Computed values

formula & symmetry & system & functional & density of states within about 0.4 eV of the Fermi level [states/eV per atom] \\
\hline
CaY2Cu2Al7 & C2/m & neutral Al vacancy (7-fold site), 36-atom cell & r²SCAN & 0.416 \\